First-principles data

[DFT-HSE06] Ag4SSe4Si2Te [Cm, No. 8], 1 + 1 superlattice: strong-absorption edge at α = 10 × 10⁴ cm⁻¹ = 2.773 eV, reflectance at 589 nm = 23.53 %, 589 nm refractive index = 2.883, k (589 nm) = 0.062, 193 nm refractive index = 2.143, k (193 nm) = 1.577
[r2SCAN+D3(BJ)] BSe, sheet, two layers, turned 180°, Se over Se: electron affinity χ = 3.0 eV
[SevenNet-0 (machine-learned potential)] AlNb6Sb [F4132, No. 210], 2 + 2 superlattice: Hill-averaged shear modulus GH = 62.39 GPa, modulus of elasticity (Hill average) = 167.9 GPa, ν (Hill average) = 0.346, aggregate compressional wave velocity VP = 5.741 km s⁻¹, transverse sound velocity vt of the polycrystalline aggregate = 2.788 km s⁻¹, ΘD (elastic) = 354.2 K
[TM] AgCo2Rh2Ru [Pm, No. 6], 2 + 2 superlattice: calculated bandgap energy = 0.0 eV
[Stillinger-Weber (force field)] Cd2S2SeTeZn2 [P-4, No. 81], 2 + 2 superlattice: Hill-averaged shear modulus GH = 33.15 GPa, modulus of elasticity (Hill average) = 85.17 GPa, ν (Hill average) = 0.284, aggregate compressional wave velocity VP = 4.608 km s⁻¹, transverse sound velocity vt of the polycrystalline aggregate = 2.529 km s⁻¹, ΘD (elastic) = 286.8 K
[SCAN+rVV10] MoWCoNi [P4/nmm], 1 + 1 superlattice: calculated bandgap energy = 0.0 eV
[HSE06+D3(BJ)] NbS4Ta [P-6m2, No. 187], 1 + 1 superlattice: enthalpy of formation = -1.3 eV per atom
[rev-vdW-DF2] PbAt2, sheet, two layers, turned 180°, At over a deeper At: electron affinity χ = 4.1 eV
[GW (G₀W₀@HSE06)] GeSSe [Pmmn, No. 59], 4 + 4 superlattice: calculated bandgap energy = 1.6 eV
[SevenNet-0 (machine-learned potential)] A15 Cr3Ge: enthalpy of formation = -0.2 eV per atom
[rVV10] SeTe2, 2D sheet, two layers, turned 180°, Te over Se: calculated bandgap energy = 0.2 eV
[DFT-HSE06] TiPtIn [P63/mmc]: density of states within about 0.4 eV of the Fermi energy = 0.428 states/eV per atom
[PET-OMat-S (machine-learned potential)] FeP2W [P63/mmc, No. 194]: volume = 13 Å^3/atom
[MS-B86bl] BiSnTe3 [P21/m, No. 11] (remark: doubtful: it includes the strain energy of another functional's geometry): enthalpy of formation = -0.2 eV per atom
[PET-MAD-S 1.6+D3(BJ) (machine-learned potential)] AsRbZn [P63/mmc, No. 194]: C44 = 17.43 GPa, ω_max(Γ) of the simulation cell = 239.6 cm^-1, ν (Hill average) = 0.211, aggregate compressional wave velocity VP = 3.969 km s⁻¹, transverse sound velocity vt of the polycrystalline aggregate = 2.403 km s⁻¹, ΘD (elastic) = 261.6 K
[DFT-PBEsol] CdInSi2Sr4 [Pmm2, No. 25], 1 + 1 superlattice: volume = 31 Å^3/atom